* Ga2Ag7Au2 (C2/m), (0 1 0)-oriented surface, t_film = 8.0 Å: r2SCAN+SOC (remark: doubtful) DOS near EF (about ±0.2 eV) 0.345 states/eV per atom
* Al4HgZnPt10 (Immm): PET-OMAD-S (machine-learned potential) bulk elastic modulus 208 GPa